Computed values

| crystal | space group | system | method | remark | result |
|---|---|---|---|---|---|
| PdCuMg$_{2}$ intermetallic | P4/mmm, no. 123 | - | HSE | doubtful | DOS near E$_{F}$ (about ±0.2 eV) 0.246 states/eV per atom; mean magnitude of the group velocity on the Fermi surface 11.89 10⁵ m/s |
| beryllium lead sulfide (BePb$_{4}$S$_{5}$) | R$\bar{3}$m, no. 166 | - | GGA-PBEsol | - | DOS near E$_{F}$ (about ±0.2 eV) 0.045 states/eV per atom |
| calcium silver aluminum germanide (CaAgAl$_{4}$Ge$_{2}$) | R$\bar{3}$m, no. 166 | - | optB88-vdW | - | DOS near E$_{F}$ (about ±0.2 eV) 0.174 states/eV per atom |
| CCuS$_{2}$V$_{2}$ | P3m1, no. 156 | - | GGA-PBEsol | - | DOS near E$_{F}$ (about ±0.2 eV) 0.447 states/eV per atom; Hill-averaged shear modulus G$_{H}$ 82.20 GPa; Young's modulus (Voigt–Reuss–Hill average) 213.4 GPa; C$_{11}$ 267.9 GPa; C$_{12}$ 96.89 GPa; C$_{13}$ 136.3 GPa |
| NbPtNi4 | F-43m | - | AM05 | - | DOS near E$_{F}$ (about ±0.2 eV) 0.796 states/eV per atom |
| NbMoRhAl$_{5}$ intermetallic | Pmm2, no. 25 | - | HSE | - | DOS near E$_{F}$ (about ±0.2 eV) 0.426 states/eV per atom |
| Hf$_{4}$Mo intermetallic | I4/m, no. 87 | - | HSE12s | - | DOS near E$_{F}$ (about ±0.2 eV) 0.899 states/eV per atom |
| PtNi$_{5}$ intermetallic | P$\bar{6}$m2, no. 187 | -0.75% biaxial strain in the (0001) plane | HSEsol | - | DOS near E$_{F}$ (about ±0.2 eV) 0.323 states/eV per atom; electron spin polarization in an energy window around E$_{F}$ -30.91 %; largest single-site spin moment (m$_{max}$) 1.112 Bohr magnetons |
| NbCo$_{4}$Ga intermetallic | F$\bar{4}$3m, no. 216 | - | PBEsol+SOC | - | DOS near E$_{F}$ (about ±0.2 eV) 1.155 states/eV per atom |
| ordered Ta$_{0.5}$Nb$_{0.5}$C | I4$_{1}$/amd, no. 141 | - | BEEF-vdW | - | DOS near E$_{F}$ (about ±0.2 eV) 0.352 states/eV per atom |
| strontium magnesium aluminum germanide (SrMgAl$_{2}$Ge$_{2}$) | P$\bar{3}$m1, no. 164 | - | r²SCAN | - | DOS near E$_{F}$ (about ±0.2 eV) 0.279 states/eV per atom; ħω_p (directional average) 5.821 eV; bare in-plane plasma frequency ω$_{p}$,ab 6.913 eV; bare c-axis plasma frequency ω$_{p}$,c 2.463 eV; direction-averaged ρλ 16.04 10⁻¹⁶ Ω m²; basal-plane ρλ 11.85 10⁻¹⁶ Ω m² |
| MoS$_{3}$TeTi | P3m1, no. 156 | - | revTPSS | - | DOS near E$_{F}$ (about ±0.2 eV) 0.428 states/eV per atom; largest single-site spin moment (m$_{max}$) 0.047 Bohr magnetons |
| Ti$_{3}$Pd intermetallic | I4/mmm, no. 139 | - | HISS | - | DOS near E$_{F}$ (about ±0.2 eV) 1.010 states/eV per atom; mean magnitude of the group velocity on the Fermi surface 2.763 10⁵ m/s |
| Co$_{2}$AgGa$_{2}$ intermetallic | P$\bar{3}$m1, no. 164 | - | r²SCAN | - | DOS near E$_{F}$ (about ±0.2 eV) 0.688 states/eV per atom; electron spin polarization in an energy window around E$_{F}$ -45.74 %; largest single-site spin moment (m$_{max}$) 1.453 Bohr magnetons |
| Ag3H2F | Immm | at 1.5 GPa | HSEsol+SOC | - | DOS near E$_{F}$ (about ±0.2 eV) 0.045 states/eV per atom |
| Hf4W | I4/m | - | GGA-PBEsol | - | DOS near E$_{F}$ (about ±0.2 eV) 1.218 states/eV per atom; Hill-averaged shear modulus G$_{H}$ 51.52 GPa; Young's modulus (Voigt–Reuss–Hill average) 135.1 GPa; C$_{11}$ 164.2 GPa; C$_{12}$ 92.73 GPa; C$_{13}$ 86.30 GPa |
| mercury(II) oxide | R3m, no. 160 | on the lattice of CdO | r²SCAN | - | DOS near E$_{F}$ (about ±0.2 eV) 0.084 states/eV per atom |
| Ti4Ru3Al | P4/mmm | - | HSE | - | DOS near E$_{F}$ (about ±0.2 eV) 0.439 states/eV per atom |
| PtAl$_{4}$Sn intermetallic | P4/mmm, no. 123 | - | GGA-PBEsol | - | DOS near E$_{F}$ (about ±0.2 eV) 0.280 states/eV per atom; ħω_p (directional average) 4.786 eV; bare in-plane plasma frequency ω$_{p}$,ab 4.644 eV; bare c-axis plasma frequency ω$_{p}$,c 5.057 eV; direction-averaged ρλ 17.23 10⁻¹⁶ Ω m²; basal-plane ρλ 18.31 10⁻¹⁶ Ω m² |
| D022 tantalum trialuminide | I4/mmm, no. 139 | +1% biaxial strain in the (001) plane | HISS+SOC | - | DOS near E$_{F}$ (about ±0.2 eV) 0.101 states/eV per atom; energy difference ΔE with respect to the unstrained lattice 3.457 meV atom⁻¹; average in-plane stress (tensile positive) 3.489 GPa |
| yttrium scandium germanide (YScGe) | P4/nmm, no. 129 | - | GGA-PBEsol | - | DOS near E$_{F}$ (about ±0.2 eV) 1.099 states/eV per atom; Hill-averaged shear modulus G$_{H}$ 51.96 GPa; Young's modulus (Voigt–Reuss–Hill average) 127.7 GPa; C$_{11}$ 123.6 GPa; C$_{12}$ 60.73 GPa; C$_{13}$ 39.59 GPa |
| Ti2Pd3 | C2/m | - | DFT-LDA | - | DOS near E$_{F}$ (about ±0.2 eV) 1.040 states/eV per atom |
| Ba4AgZn | P4/mmm | - | r²SCAN | - | DOS near E$_{F}$ (about ±0.2 eV) 1.090 states/eV per atom; ħω_p (directional average) 2.978 eV; bare in-plane plasma frequency ω$_{p}$,ab 3.085 eV; bare c-axis plasma frequency ω$_{p}$,c 2.752 eV; direction-averaged ρλ 21.13 10⁻¹⁶ Ω m²; basal-plane ρλ 18.64 10⁻¹⁶ Ω m² |
| NbNi intermetallic | P4/mmm, no. 123 | - | SOGGA11 | - | DOS near E$_{F}$ (about ±0.2 eV) 0.919 states/eV per atom; mean magnitude of the group velocity on the Fermi surface 4.306 10⁵ m/s; C$_{11}$ 269.5 GPa; C$_{12}$ 109.7 GPa; C$_{13}$ 116.9 GPa; C$_{33}$ 250.1 GPa |